Calculations on monoclinic ordered Sn0.25Ge0.75Se2 (space group C2, No. 5) with DFT (PBEsol) yield a polycrystalline shear modulus in the Voigt-Reuss-Hill approximation of 9.81 GPa, an E_Hill of 24.59 GPa and a Poisson's ratio νH in the Hill approximation of 0.253.
With MACE-MPA-0+D3(BJ) (machine-learned potential), we obtain for monoclinic HfZrMoO6 (space group Cm, No. 8) a polycrystalline shear modulus in the Voigt-Reuss-Hill approximation of 88.16 GPa, an E_Hill of 231.5 GPa, a maximum zone-centre vibrational frequency of the computational cell of 724.5 cm-1, a Poisson's ratio νH in the Hill approximation of 0.313, a longitudinal wave speed cL in a polycrystal of 6.622 km/s and a polycrystalline shear wave velocity of 3.454 km/s.